Calculated properties

We ran PBEsol ΔSCF on r²SCAN+rVV10 geometries on a Si atom (in C4H12NO3Si; bonded to N and 2 C, and to O of the surface) of the adsorbed product of the step O-SiMe2(NMe2)* + O3 → O-SiMe2(NMeCH2-OOOH)* (earlier: SiMe2(NMe2)2 binds at O-H and loses NMe2 as HNMe2) on SiO2(101) (α-cristobalite, single SiOH: 4.9 nm⁻²) (adsorption density 0.61 nm⁻²) (remark: its lab check passed, but had no case like this; the product may have lower forms) and found that its BE(Si 2p3/2) relative to E_vac of the surface prior to adsorption (single-line experimental calibration) is 107.05 eV and its Si 2p3/2 BE shift from the substrate signal is -1.35 eV.
When a surface Si atom (bonded to 3 Si, and to C of the adsorbate; 0.1 Å above the adsorbate-free surface's top heavy atom) beside reacted C2H4 (turned into C2H5 (with H from the slab, on Si)) on H-terminated Si(110) (one H per top-layer Si atom) (adsorption density 0.80 nm⁻²) is calculated with HSE06 ΔSCF on r²SCAN+rVV10 geometries (remark: other products may be lower), the BE(Si 2p3/2) relative to E_vac of the surface prior to adsorption (single-line experimental calibration) is 104.09 eV and the Si 2p3/2 BE shift from the substrate signal is 0.13 eV.
We ran r²SCAN ΔSCF on r²SCAN+rVV10 geometries on a surface Si atom (bonded to 3 Co and 2 Si, and to O of the adsorbate; 1.4 Å below the adsorbate-free surface's top heavy atom) beside reacted N2O (split into N2 (on Co) and O (on Si)) on CoSi2(111) without adsorbates, its outer trilayer consisting of one Co plane between two Si planes (adsorption density 0.91 nm⁻²) (remark: its lab check passed, but had no case like this; other products may be lower) and found that its Si 2p3/2 XPS peak position on a Fermi-referenced binding-energy scale calibrated with one measured line is 99.90 eV, its Si 2p3/2 BE shift from the substrate signal is 0.51 eV, its Si 2p3/2 BE shift from the substrate line (initial-state part only) is 0.38 eV and its relaxation contribution to the Si 2p3/2 chemical shift with respect to the substrate peak is 0.13 eV.
We ran r²SCAN ΔSCF on r²SCAN+rVV10 geometries on a Si atom (in SiH; bonded to H, and to 3 Ru of the surface) of reacted SiH4 (split into SiH (on Ru) and 3 × H (on Ru)) on clean (0001) surface of ruthenium (adsorption density 0.99 nm⁻²) (remark: its lab check passed, but had no case like this; other products may be lower) and found that its Si 2p3/2 XPS peak position on a Fermi-referenced binding-energy scale calibrated with one measured line is 99.18 eV.
When a Si atom (bonded to 3 H and N) of intact adsorbed SiH3(NiPr2) on amorphous HfO2 with a surface OH density of 6.7 nm⁻² (adsorption density 0.84 nm⁻²) is calculated with PBEsol ΔSCF on r²SCAN+rVV10 geometries (remark: its lab check passed, but had no case like this; one small patch, and a learned potential made the glass), the BE(Si 2p3/2) relative to E_vac of the surface prior to adsorption (single-line experimental calibration) is 105.51 eV.
We ran RPBE ΔSCF on r²SCAN+rVV10 geometries on a surface Si atom (bonded to 4 Ni and Si, and to As of the adsorbate; 0.1 Å above the adsorbate-free surface's top heavy atom) beside reacted AsH3 (split into AsH (on Ni and Si) and 2 × H (on Si)) on pristine (010) facet of Pnma NiSi (smallest lattice constant b) (adsorption density 0.89 nm⁻²) (remark: its lab check passed, but had no case like this; the thin slab distorts; the surface is metastable, as it has a lower form; other products may be lower) and found that its Si 2p3/2 XPS peak position on a Fermi-referenced binding-energy scale calibrated with one measured line is 99.49 eV and its Si 2p3/2 BE shift from the substrate signal is -0.18 eV.
We ran r²SCAN ΔSCF on r²SCAN+rVV10 geometries on a surface Si atom (bonded to 3 N, and to C of the adsorbate; 0.2 Å below the adsorbate-free surface's top heavy atom; one of 2 alike) beside reacted AlMe2Cl (split into Al (on N), 2 × CH3 (on Si) and Cl (on Si)) on clean β-Si3N4(0001) surface (adsorption density 0.67 nm⁻²) (remark: its lab check passed, but had no case like this; the surface is metastable, as it has a lower form; other products may be lower) and found that its BE(Si 2p3/2) relative to E_vac of the surface prior to adsorption (single-line experimental calibration) is 106.95 eV, its Si 2p3/2 BE shift from the substrate signal is 0.14 eV, its Si 2p3/2 BE shift from the substrate line (initial-state part only) is 0.09 eV and its relaxation contribution to the Si 2p3/2 chemical shift with respect to the substrate peak is 0.05 eV.
When a Si atom (bonded to 3 H, and to 3 Cu of the surface) of intact adsorbed Si2H6 on clean (111) surface of copper (adsorption density 1.14 nm⁻²) is calculated with r²SCAN ΔSCF on r²SCAN+rVV10 geometries (remark: its lab check passed, but had no case like this; partly dissociated, with a bond stretched by over 18%; at best metastable, as a reacted form is lower), the Si 2p3/2 XPS peak position on a Fermi-referenced binding-energy scale calibrated with one measured line is 100.02 eV.
We ran PBEsol ΔSCF on r²SCAN+rVV10 geometries on a Si atom (in C3H9Si; bonded to 3 C, and to O of the surface) of reacted SiMe3Cl (split into C3H9Si (on O) and Cl (on Mg)) on clean MgO(100) surface (adsorption density 0.71 nm⁻²) (remark: its lab check passed, but had no case like this; other products may be lower) and found that its BE(Si 2p3/2) relative to E_vac of the surface prior to adsorption (single-line experimental calibration) is 105.51 eV.
When a Si atom (in Cl2HSi; bonded to H and 2 Cl, and to O of the surface) of reacted SiHCl3 (split into Cl2HSi (on O) and Cl (on Mo)) on O-covered Mo(110) (0.50 ML, threefold sites, 2×1) (adsorption density 0.89 nm⁻²) is calculated with PBEsol ΔSCF on r²SCAN+rVV10 geometries (remark: its lab check passed, but had no case like this; other products may be lower), the Si 2p3/2 XPS peak position on a Fermi-referenced binding-energy scale calibrated with one measured line is 102.64 eV.